## Sr(C5Me5)2 adsorbed on bare Cu(111), coverage 0.67 per nm², intact
r2SCAN+rVV10 results
shortest C(adsorbate)-Cu(surface) bond length: 2.54 angstrom
largest Δr(Sr–C) upon adsorption: -0.070 angstrom
largest Δr(C–H) upon adsorption: 0.023 angstrom
largest C-C bond length change, adsorbed minus free molecule: 0.017 angstrom